Calculated properties

We ran LAK on r2SCAN geometries on an O atom (bonded to 1 Ga and 2 Zn; 2.85 Å from the defect) at an O vacancy (charge +2; the missing O was bonded to 3 In; nearest metals In at 2.2 Å, In at 2.3 Å, In at 2.4 Å, Zn at 2.8 Å and Ga at 3.4 Å) in amorphous InGaZnO4 cooled from the melt at 3 K/ps (remark: such values missed their lab check; a learned potential made the glass; includes a lasting rearrangement of the glass) and found that its ¹⁷O C_Q is 3.80 MHz.